Calculated properties

*RhH(PF3)4 → *Rh(PF3)4 + *H on Rh(111) predosed with oxygen to 7.6 atoms nm⁻², supercell area of 1.57 nm² / harmonic transition-state theory on rev-vdW-DF2 (remark: this method missed its lab check on clean surfaces' barriers; an adsorbed state may be short-lived; it may split as it lands; the layer has a lower arrangement that the search missed; the search may have missed a lower arrangement of the layer; may be too fast, as any rise to the separated fragments isn't counted) / log10(k_f/s⁻¹) at 200 °C 2.7 / log10(k_f/s⁻¹) at 300 °C 4.3 / log10(k_f/s⁻¹) at 400 °C 5.4
the reaction Ru(PhEt)(chd)* + O* → Ru(cyclo[C(CH2CH2)CHCHCHCHCH])(chd)* + OH* on Ru(10-15) precovered with 5.9 O per nm², 1.69 nm² cell, PhEt: ethylbenzene, chd: 1,3-cyclohexadiene / harmonic transition-state theory on r2SCAN+rVV10//rev-vdW-DF2 (remark: the same calculation in rev-vdW-DF2 missed its lab check on clean surfaces' barriers; a bond is so stretched that an adsorbate may be little more than its pieces; the layer rearranges into a higher form than its reference, and a lower one may exist; the barrier may be far too high, as the path may not begin at the reactant's lowest pose; the search may have missed a lower arrangement of the layer; may be too fast, as any rise to the separated fragments isn't counted) / log10(k_f/s⁻¹) at 200 °C, per site at unit coverages -10.8 / log10(k_f/s⁻¹) at 300 °C, per site at unit coverages -6.8 / log10(k_f/s⁻¹) at 400 °C, per site at unit coverages -3.9
Mo(CO)6* + O* → Mo(CO)5* + CO2* on Mo(111) / harmonic transition-state theory on r2SCAN+rVV10//rev-vdW-DF2 (remark: the same calculation in rev-vdW-DF2 missed its lab check on barriers; a lower minimum lies just before the saddle) / log10(k_f/s⁻¹) at 200 °C, per site at unit coverages -0.5
Ir(hfac)(CO)2* → Ir(CF3C(O)CC(CF3)O)(CO)2* + H* on Ir(211) + 7.7 CO/nm², 1.82 nm² cell, hfac: hexafluoroacetylacetonate / harmonic transition-state theory on RPBE//rev-vdW-DF2 (remark: it may split as it lands; may be too fast, as any rise to the separated fragments isn't counted; the reactant is unbound in this method, so this means little) / log10(k_f/s⁻¹) at 200 °C -6.0 / log10(k_f/s⁻¹) at 300 °C -2.7 / log10(k_f/s⁻¹) at 400 °C -0.3